Calculated properties

P42/ncm AuBr(001)/Fd-3m Si(100) junction, lattice match 3; r2SCAN+rVV10; shortest distance across 2.26 Å; interface dipole 0.461 eV
R-3c LaAlO3(01-12) on I41/a CaZnF4(001); r2SCAN+rVV10; shortest distance across 1.83 Å
P63/mmc Ti(10-10) on Pn-3m SiC2N4(100), fit 2; r2SCAN+rVV10; shortest distance across 1.94 Å; interface dipole -0.531 eV
Fm-3m Pt(111)/P3121 AlAsO4(01-12) junction, lattice match 2; r2SCAN+rVV10; shortest distance across 2.05 Å; interface dipole -1.59 eV
I4/mcm Fe2B(001) on I41/a ZrGeO4(001); r2SCAN+rVV10; shortest distance across 1.91 Å; interface dipole 0.175 eV
P63/mmc Ti3AlC2(0001) on Pmc21 InGaN2(100) [wurtzite (11-20)]; r2SCAN+rVV10; shortest distance across 1.95 Å; interface dipole 1.18 eV
Fm-3m HoAs(100)/F-43m InSb(100) junction; r2SCAN+rVV10; shortest distance across 2.72 Å; interface dipole -0.361 eV
Pmna PdP2O6(010) on I4/mmm Ba3In2O6(001); r2SCAN+rVV10; shortest distance across 2.71 Å
P6/mmm LaCu2(0001)/C2221 BaNb2O6(001) junction; r2SCAN+rVV10; shortest distance across 2.47 Å; interface dipole -1.20 eV
I-4 Ni3P(101)/P42/mnm MgTa2O6(100) junction; r2SCAN+rVV10; shortest distance across 1.84 Å; interface dipole -0.512 eV
Im-3m Na(110)/F-43m BAs(110) junction; r2SCAN+rVV10; shortest distance across 2.66 Å; interface dipole -1.79 eV
Cmcm YSi(001) on P4mm BaTiO3(100); r2SCAN+rVV10; shortest distance across 2.23 Å; interface dipole -1.01 eV
R32 Ni3S2(10-11)/Pa-3 SrN2O6(100) junction; r2SCAN+rVV10; shortest distance across 2.08 Å; interface dipole 0.134 eV
Fm-3m Al(110)/Pm-3m Ca3PN(110) junction, lattice match 2; r2SCAN+rVV10; shortest distance across 1.85 Å; interface dipole 2.90 eV
P42/mnm IrO2(100) on Ia-3 Gd2O3(110); r2SCAN+rVV10; shortest distance across 1.98 Å; interface dipole 2.56 eV
I4/mmm Pt2Si(101) on R-3c AlF3(01-12); r2SCAN+rVV10; shortest distance across 2.52 Å; interface dipole -0.0304 eV